Compound; Symmetry; System; Theory; Result
calcium ferrite-type CaAl2O4; -; -; r2SCAN+rVV10; "work of adhesion to Pd(001) (r2SCAN+rVV10) 1.01 J/m2; γ_int with Pd(001) (r²SCAN+rVV10) 3.05 J/m2; wetting ratio with the palladium (001) surface calculated using r2SCAN with the rVV10 van der Waals correction 0.24"
Ba2TiO4; I4/mmm; partner: Pd(001); r2SCAN+rVV10; work of adhesion to Pd(001) (r2SCAN+rVV10) 1.09 J/m2